Calculations on rhombohedral Cd5Sn (space group R32) ((0001)-plane biaxial strain: +2%, cell clamped out of plane) with PBE (remark: doubtful) yield an energy relative to the unstrained cell of 6.477 meV/atom.
With r2SCAN, we obtain for monoclinic I2O6Zn (space group P2_1) (under biaxial strain of -1.5% in the (001) plane) an energy relative to the unstrained cell of 1.671 meV/atom and a mean in-plane stress, positive in tension of -0.944 GPa.